First-principles data

crystal	system	method	remark	result
SiOCH model surface of methylated a-SiO₂ (2.8 Si-CH₃/nm², 1.4 OH/nm²)	reaction tBuCOOH → C5H10O2(CH3)* (in which the surface's Si-C bond parts, with what it took from the surface in brackets; tBuCOOH = pivalic acid), 1.45 nm² cell	ωB97M-V//r2SCAN+rVV10	r2SCAN+rVV10 missed its lab check on barriers; one patch of a glass that a learned potential made; the slab may have a lower form	E_TS − E_IS, with the adsorbed state as initial state (IS) 3.35 eV; transition-state level, with the zero of energy at the separated reactants 2.44 eV
Si(111) with one H on each top Si atom	etch step (*Si)SiH(OH)2 → *SiH + Si(OH)2(g) (Si(OH)2 leaving), 1.15 nm² cell	r2SCAN+rVV10	this method missed its lab check on barriers	E_a 2.13 eV; energy barrier of the back reaction from the adsorbed products 0.54 eV
otherwise unpassivated Si(001)-(2×1) with Ge in the topmost layer	reaction SiHCl* → Si* + HCl(g) (elimination from an adsorbed fragment; the group's Cl leaves with one of its own H atoms) bridging the two atoms of one dimer (Ge and Ge), 2.36 nm² cell	rev-vdW-DF2//r2SCAN+rVV10	not checked against measurements	E_a 2.05 eV; reverse barrier height with respect to an intermediate 0.60 eV; ΔE‡_overall, largest rise from any state to a subsequent one, desorption step included 2.05 eV